First-principles data

We ran DD-PBE0 on HSE06 geometries on the point defect Si_i in alpha-quartz SiO2 (charge +3, spin 1/2, about C1 symmetry, nucleus: Si with 4 O at 1.58 to 1.79 Å, part of the defect, 3.64 Å from the atom with the most spin) (remark: this charge is never the stable one; the isotropic part lacks core polarization) and found that its ²⁹Si isotropic hyperfine coupling constant is -7.45 MHz and its silicon-29 dipolar hyperfine coupling constant (A∥ − A_iso)/2 is -1.08 MHz.
When an isolated pair of neutral Sc and Hf atoms (lowest electronic state found, spin-unrestricted) is calculated with scalar-relativistic r2SCAN, the number of unpaired electrons (nα − nβ) at r = 2.2 Å is 1.
When H2O adsorbed on bare Si(100), with buckled dimers (p(2×2)) (coverage 0.85 per nm², intact) is calculated with RPA+rSE@PBEsol//r2SCAN+rVV10 (remark: the same calculation in CCSD(T)-corrected RPA+rSE missed its lab check), the adsorption energy (negative if bound) is -0.83 eV.
When the gas-phase dissociative electron attachment e⁻ + AlMe(NEt2) → AlMe + NEt2⁻ is calculated with ωB97M-V//ωB97X-D3(BJ) (remark: not checked against measurements), the thermodynamic energy threshold E_thr at 0 K is 1.50 eV.
When the point defect C_i in wurtzite AlN (P63mc) (charge -2) is calculated with HSE06 (remark: from a small supercell, whose images affect the defect strongly), the d(C–N) to the closest N atom is 1.52 Å, the C–N stretching force constant for the nearest N atom is 21.4 eV/Å², the d(C–Al) to the closest Al atom is 1.80 Å, the C–Al stretching force constant for the nearest Al atom is 22.0 eV/Å², the interatomic distance r(C–Al) to the 2nd through 3rd closest Al atoms is 1.90 Å and the radial force constant kr between C and each of the 2nd to 3rd closest neighbouring Al atoms is 12.0 eV/Å².
When the etch reaction MnCl2(s) + TMEDA(g) → MnCl2(TMEDA)(g) (TMEDA = tetramethylethylenediamine) of bulk MnCl2 (R-3m) is calculated with r2SCAN+rVV10, the energy change of the overall reaction per etched atom is 0.21 eV.
We ran r²SCAN on the 11 non-hydroxyl O atoms (those within 4 Å of the defect) at interstitial H (charge -1; as a hydroxyl; nearest metals Ga at 2.4 Å, In at 2.5 Å, In at 2.6 Å, In at 2.8 Å and Ga at 3.0 Å) in amorphous InGaZnO4 of low density (4.75 g/cm³) (remark: not checked against measurements; a learned potential made the glass; it may ionize in a larger cell; metals trap two of the electrons, and in HSE06 such forms are almost never as stable as charge +1; without the cell's charged background, about 0.2 eV higher per unit of positive charge) and found that its average defect-induced change in the initial-state O 1s binding energy of the same atoms is -0.40 eV.
We ran LC-ωPBE-D3(BJ)/SMD//B3LYP-D4 on the aqueous cleavage of the Si-Ge bond of Si(OSiH3)2(GeH3)-GeH3 (a cluster model of SiGe under its native oxide) by HF (3 further explicit waters, etchant at 1 mol/L, associative path) (remark: this method missed its lab check; ωB97M-V's barriers for Ge and SiGe are far above those from measured etch rates) and found that its overall free-energy barrier ΔG‡ (25 °C, largest climb from the reactants or any earlier minimum) is 76.6 kJ/mol and its log10 of the pseudo-first-order Eyring rate constant per bond in s⁻¹ at 25 °C and 1 mol/L etchant is -0.6.
When surface decomposition of AlClI* to AlI* + Cl* on the Al termination of Al3Ti(110) is calculated with r2SCAN+rVV10//rev-vdW-DF2 (remark: this method puts whole depositions too far uphill), the reaction energy with each species adsorbed separately is 0.40 eV.
We ran PBEsol + Landauer transport on the W/F/W sandwich with bcc (110) leads and an F coverage of 7 atoms/nm² (listed from the bottom up, close-packed rows parallel) (remark: the same calculation in r2SCAN missed its lab check on sharp joins of pure metals; an idealized interface) and found that its specific resistance is 1.08 fΩ m², its 1 − T̄ (T̄ = mean electron transmission probability) is 49.1 % and its Landauer conductance per unit cross-sectional area is 0.4530 ×10¹⁵ S/m².
When the second transition state in the aqueous cleavage of the Ge-O bond of Ge(OH)3-OSi(OH)3 (a cluster model of SiGe's oxide) by HF (3 further explicit waters, etchant at 1 mol/L, associative path; at this point: H transfer) is calculated with B3LYP-D4/C-PCM, the Ge-O bond distance (bond to the leaving group) is 1.975 Å and the magnitude of the unstable-mode frequency is 367 1/cm.
When the gas-phase dissociative ionization e⁻ + ZnMe2(PMe3) → ZnMe2⁺ + PMe3 + 2 e⁻ is calculated with ωB97M-V//ωB97X-D3(BJ) (remark: not checked against measurements), the thermodynamic energy threshold E_thr at 0 K is 9.29 eV.
When the perovskite compound SrTiO3 ((111) film at -0.5% biaxial strain, space group P-1, pseudocubic axes a ≤ b ≤ c) is calculated with r2SCAN+rVV10 (remark: this method missed its lab check; functionals disagree on whether it's polar; its symmetry isn't settled; r2SCAN+rVV10 missed a lab check of how strain shifts anatase's soft mode; omits the quantum motion that keeps real SrTiO3 non-polar), the soft TO mode frequency for E ∥ a is 12 1/cm, the soft-mode frequency along the b axis is 12 1/cm, the soft-mode wavenumber along c is 12 1/cm, the soft-mode dielectric strength normalised to the sum over all polar phonons (E ∥ a) is 0.83, the fraction of the b-axis ionic permittivity due to the soft mode is 0.89 and the fraction of the c-axis ionic permittivity due to the soft mode is 0.30.
When the point defect Ba_Ge in ordered Ge0.25Si0.75 (P-4m2) (an ordered alloy) is calculated with G₀W₀@r2SCAN + r2SCAN relaxation energies (remark: not converged with the cell's size; not checked against measurements), the ε(0/−1) − Ev is 0.64 eV.
We ran CCSD(T)//ωB97X-D3(BJ) on gas-phase TeCl⁺ production via e⁻ + TeCl(NCO) → TeCl⁺ + NCO + 2e⁻ (remark: not checked against measurements) and found that its thermodynamic energy threshold E_thr at 0 K is 11.36 eV.
When the point defect Mn_Co in CoSi (P213) is calculated with RPBE + defect scattering theory (remark: not checked against measurements; only the initial slope, as a whole at.% may add far less; it's magnetic in only some functionals), the dilute-limit defect resistivity per at.% is 928 μΩ cm per at.%.
We ran vdW-DF2 on Me2O adsorbed on bare Cu(111) (coverage 1.14 per nm², intact) (remark: the same calculation in r2SCAN+rVV10 missed its lab check) and found that its adsorption energy (negative if bound) is -0.37 eV.
When the elementary step *PH → *H + *P on the Ni/Si-terminated (111) surface of NiSi is calculated with r2SCAN+rVV10//rev-vdW-DF2 (remark: the same calculation in rev-vdW-DF2 missed its lab check), the ETS − EIS, with the adsorbed reactant as initial state is 0.26 eV.
When ZrO2:Gd (Pca2₁, 6.25% cation-site substitution, 1.56% of O sites vacant for charge balance) ((111) film at +2% biaxial strain, one quasi-random Zr30Gd2O63 cell) is calculated with r2SCAN+rVV10, the average volume per cation is 35.17 Å³, the mean anion polar displacement (fluorite reference) is 0.233 Å and the mean in-plane stress (tensile positive) is 6.2 GPa.
When MoOCl4(a) → MoCl4(a) + O(a) on the Mo(321) surface with a preadsorbed hydrogen density of 10.8 atoms/nm² (1.11 nm² cell) is calculated with rev-vdW-DF2 (remark: this method missed its lab check on clean surfaces' barriers; it may split as it lands; the barrier may be too high, as the path starts above the reactants' lowest state; the layer rearranges into a higher form than its reference, and a lower one may exist; further bonds break past the saddle), the ETS − EIS, with the adsorbed reactant as initial state is 0.36 eV.
When a free-standing (110) film of 8 cation layers cut from polar orthorhombic (Pca21) HfO2 (polar axis c, with 3 × (O added as a peroxide) on each face per 36 Å² cell) is calculated with r2SCAN+rVV10 (remark: not checked against measurements), the average Bader charge per cation in cation layer 1 from the higher-E_vac surface is 2.59 e, the average Bader charge per cation in cation layer 2 from the higher-E_vac surface is 2.64 e, the average Bader charge per cation in cation layer 3 from the higher-E_vac surface is 2.66 e, the average Bader charge per cation in cation layer 4 from the higher-E_vac surface is 2.66 e, the average Bader charge per cation in cation layer 5 from the higher-E_vac surface is 2.66 e and the average Bader charge per cation in cation layer 6 from the higher-E_vac surface is 2.66 e.
When bis(ethylcyclopentadienyl)ruthenium adsorbed on a full inhibitor layer of 3-hexyne (bound by hexyne → C6H9* + ½ H2; 2.8 per nm²), less one molecule per cell, on clean TiN(100) surface (1.78 nm² cell) is calculated with optB88-vdW//r2SCAN+rVV10 (remark: not checked against measurements; its electronic state is in doubt), the molecular ΔE_ads (negative for binding) is -1.23 eV.
When the reaction HCl(g) → HCl(surface, split or whole) on hydroxylated hexagonal La2O3(0001) (rearranged, surface OH) with 0.8 HCl/nm² adsorbed (1.20 nm² cell) is calculated with rev-vdW-DF2//r2SCAN+rVV10 (remark: not checked against measurements), the ΔEr averaged over coverage from 0 to this value is -2.23 eV.
We ran RPBE on an C guest atom in an interstitial hole of the asymmetric 22° (10 -9 -1 7)/(5 -11 6 7) grain boundary of A3 (hcp) Ru (site ranked 85 of 101 from the most stable by a learned potential, 0.84 solute atoms per nm²) (remark: not checked against measurements) and found that its solute segregation energy with respect to the most stable solute site in bulk Ru (negative for attraction) is 0.04 eV.
When the rhodium–silver neutral-atom pair in isolation (lowest electronic state found, classical scattering by the repulsive part of the potential, by centre-of-mass energy) is calculated with scalar-relativistic Hartree-Fock (remark: not checked against measurements), the momentum-transport cross section for collisions at 100 eV is 5.08 Å², the momentum-transport cross section for collisions at 300 eV is 3.20 Å², the momentum-transport cross section for collisions at 1000 eV is 1.84 Å² and the momentum-transport cross section for collisions at 3000 eV is 1.02 Å².
Experiment gives SiC (3C, F-43m) a defect level above the valence band of 200 meV, or 0.2 eV (for Al, acceptor, approximate value, Hall effect). Experiment gives SiC (β, F-43m) a defect level above the valence band of 200 meV (for Al, acceptor). When the point defect Al_C in 3C-SiC (F-43m) is calculated with r2SCAN with HSE06 band edges (remark: this method missed its lab check), the ε(+1/0) − Ev is 1.49 eV, the Ec − ε(+1/0) is 0.74 eV, the ε(0/−1) − Ev is 1.96 eV and the Ec − ε(0/−1) is 0.27 eV.
We ran r2SCAN with HSE06 band edges on the point defect Cr_Sc in cubic Sc2O3 (on the 8a site with 6 O neighbours at a mean 2.12 Å) (remark: such peaks were too low in GaN; this method missed its lab check on levels) and found that its peak emission energy Eem for electron capture at charge +1 (if radiative) is 3.05 eV.
We ran rev-vdW-DF2//r2SCAN+rVV10 on the etch step *NiCl + *Cl → NiCl2(g) (the Ni is an adatom, and takes Cl from the terrace) on NiAl(110) surface carrying 1.1 Cl atoms per nm² on its terrace (0.92 nm² cell) (remark: not checked against measurements) and found that its ΔEr to the lowest-energy adsorbed product found is -0.14 eV.
We ran r2SCAN+rVV10 on a free-standing ZrO2 slab (parent phase: polar orthorhombic Pca21, orientation: (011), cation layers: 8) (polar axis c, at +1.5% biaxial strain, with 1 × (OH⁻ added on the positive face and H⁺ added on the negative face) per 39 Å² cell) (remark: not checked against measurements) and found that its σxx of the identically strained bulk (x ∥ 5.35 Å in-plane lattice vector, tensile > 0) is 5.43 GPa, its tension-positive in-plane stress of the strain-matched bulk at right angles to the 5.35 Å cell edge is 4.62 GPa, its magnitude of the in-plane shear stress along the 5.35 Å cell edge in the bulk crystal at the same strain is 0.01 GPa, its tensile (+) or compressive (−) surface stress along the cell's 5.35 Å axis is -0.22 N/m, its surface stress perpendicular to the 5.35 Å cell edge (tensile positive) is 3.45 N/m and its shear surface stress abs(f12) (axis 1 along the 5.35 Å lattice vector) is 0.02 N/m.
When the reaction Al-O + NH3 → Al-NH2 + H-O of one molecule with one Al-O bond in Zr2Al2O7 with an amorphous structure (at one 1.79 Å bond picked for a low product, with the attacked Al bonded to 4 O, and the leaving O to 2 Al and 1 Zr at angles of 112° and 135° to the bond) is calculated with r2SCAN on r2SCAN+rVV10 geometries (remark: the same calculation in r2SCAN+rVV10 missed its lab check on reaction energies; a learned potential made the glass; other bonds change too; the search is unsure in glasses with a metal; the attacked bond doesn't fully break), the ΔEr with respect to the isolated gas molecule and the empty glass host (exothermic if < 0) is 0.44 eV.
When one tungsten atom on an unsupported 1T-phase PtS2 monolayer with one sulfur vacancy on the upper side is calculated with RPBE on r2SCAN+rVV10 geometries (remark: not checked against measurements; a trap on the path costs more to leave; from below, a trap on the path costs more to leave; assumes that the spin changes freely), the through-layer migration barrier for an atom landing on the upper face, relative to its landing site is 2.24 eV and the ΔE‡ for upward passage through the sheet, relative to the landing site on the lower face is 0.38 eV.
When an N atom (bonded to 2 Si at 1.73 to 1.75 Å and 1 Ga at 1.94 Å; 3.1 Å from the defect's centre; 1.2 Å into the amorphous Si3N4 from the interface at the Ga face (0001) of GaN) at an N vacancy (charge -1; 1.4 Å into the GaN from the interface at the Ga face (0001) of GaN) in a stack of Si3N4 on the polar faces of GaN is calculated with PBEsol ΔSCF on HSE06 geometries (remark: atoms' shifts narrowly missed their lab check; one small model of the interface), the N 1s core-level shift relative to the same atom in the defect-free structure is -0.62 eV, the N 1s core-level shift in the initial-state approximation, with respect to the same atom in the absence of the defect is -0.40 eV and the final-state (screening) contribution to the N 1s binding energy shift relative to the same atom in the defect-free structure is -0.22 eV.